DFT-PBEsol run on rhombohedral BiFeO₃ (R3c, rhombohedral) (remark: doubtful: two programs disagree under PBEsol) finished: mean electron effective mass = 3.88 m_e
DFT (LDA) run on O3-NaCoO2 (R-3m) finished: mean electron effective mass = 1.04 m_e
DFT-HSE06 run on CdZrN₂ (I4₁/amd, tetragonal) (remark: doubtful: the result may have an error that comes from the set-up or the analysis) finished: mean electron effective mass = 0.33 m_e
r2SCAN+D3(BJ) run on C4S6 (P21/c), at 6 GPa finished: mean electron effective mass = 0.89 m_e
DFT-PBEsol run on ScLiO2 (P63/mmc) finished: mean electron effective mass = 0.57 m_e
TASK run on CTe2 (P42/mnm) (remark: doubtful) finished: mean electron effective mass = 1.06 m_e
HSE06+D3(BJ) run on C₁₀H₂₄As₂O₄ (C2/m, monoclinic) (remark: doubtful) finished: mean electron effective mass = 1.51 m_e
rev-vdW-DF2 run on Lu₂S₃ (R3̄m, rhombohedral), +2% (0001) biaxial strain finished: mean electron effective mass = 0.57 m_e
r2SCAN+rVV10 run on C5H4N2O3S2 (P-1) finished: mean electron effective mass = 2.21 m_e
DFT-r2SCAN run on ordered In₀.₂Ga₀.₈N (Cm, monoclinic) finished: mean electron effective mass = 0.14 m_e
DFT-PBEsol run on BiSbTe₂O₇ (C2/c, monoclinic) (remark: doubtful) finished: mean electron effective mass = 0.68 m_e
DFT-HSE06 run on AgAlHfSe₄ (I4̄, tetragonal) finished: mean electron effective mass = 0.68 m_e
DFT-r2SCAN run on In3AlP3As (P3m1) finished: mean electron effective mass = 0.10 m_e
DFT-PBEsol run on HfWO₅ (C2/m, monoclinic), +0.5% axial strain in the [001] direction (remark: doubtful) finished: mean electron effective mass = 1.33 m_e
vdW-DF run on LiScHf₂O₆ (R3, rhombohedral), with the lattice vectors of LiScPb₂O₆ finished: mean electron effective mass = 2.31 m_e
DFT-PBEsol run on ordered Hg₀.₂Zn₀.₈S₀.₄Se₀.₆ (R3m, rhombohedral) finished: mean electron effective mass = 0.08 m_e